First-principles data

amorphous InGaZnO4 of low density (5.24 g/cm³), O atom (neighbours Zn at 1.98 Å (which has 4 O), Zn at 2.00 Å (5 O), In at 2.07 Å (5 O), In at 2.29 Å (4 O); 2.69 Å from the defect) at interstitial H (charge -1; as H on metal; nearest metals In at 1.8 Å, In at 2.9 Å, Zn at 3.3 Å, In at 3.4 Å and Zn at 3.5 Å) by HSE06 on r2SCAN geometries (remark: such values missed their lab check; a learned potential made the glass; usually not the lowest form at this charge; the sign means little, as η is near 1) -> ¹⁷O QCC (C_Q) 2.88 MHz, electric field gradient asymmetry parameter 0.98